Compound; Space group; Functional; Result
tetragonal LuAlF₆; I4/m; r²SCAN; "electronic part of the relative permittivity (εel) 1.93; lowest optical phonon frequency at Γ -25 cm^-1; maximum zone-center phonon frequency with LO-TO splitting 718 cm^-1"
rhombohedral Na₄SrAs₂; R3̄m; r²SCAN; electronic part of the relative permittivity (εel) 7.33